| crystal | symmetry | method | result |
|---|---|---|---|
| Ce2Tc2Ge2C | C2/m | r2SCAN | mean Bader charge (Ce) 1.52 e; mean Bader charge (Tc) -0.09 e; mean Bader charge (Ge) -0.76 e; mean Bader charge (C) -1.33 e |
| Ta2NiRh | I4/mmm | r2SCAN | mean Bader charge (Ta) 0.93 e; mean Bader charge (Ni) -0.65 e; mean Bader charge (Rh) -1.21 e |
| Co3S4 (tricobalt tetrasulfide) | C2/m | r2SCAN | mean Bader charge (Co) 0.83 e; mean Bader charge (S) -0.62 e |
| C8H12N2O3 | P-1 | r2SCAN+rVV10 | mean Bader charge (C) 0.34 e; mean Bader charge (H) 0.21 e; mean Bader charge (O) -1.06 e; mean Bader charge (N) -1.02 e |
| Ca2LaRh | Cmcm | r2SCAN | mean Bader charge (Ca) 1.06 e; mean Bader charge (La) 0.35 e; mean Bader charge (Rh) -2.47 e |
| Ni3V(PO4)4 | Pm | r2SCAN+U | mean Bader charge (Ni) 1.48 e; mean Bader charge (V) 2.39 e; mean Bader charge (P) 3.86 e; mean Bader charge (O) -1.39 e |
| AgZnIn2 | R-3m | r2SCAN | mean Bader charge (Ag) -0.25 e; mean Bader charge (Zn) -0.04 e; mean Bader charge (In) 0.14 e |
| Ba2Pt3O8 | R-3m | r2SCAN | mean Bader charge (Ba) 1.61 e; mean Bader charge (Pt) 1.56 e; mean Bader charge (O) -0.99 e |